First-principles data

monoclinic HfO2 (P21/c), Mo on Hf's site, net spin 1 μB at charge +1 and 2 μB at charge 0; DD-r²SCAN (remark: the host also self-traps holes; such values missed their lab check); vertical emission energy for recombination of a valence band hole with the defect in charge state 0: 1.86 eV; vertical absorption energy for exciting a valence band electron to the defect at charge +1: 3.95 eV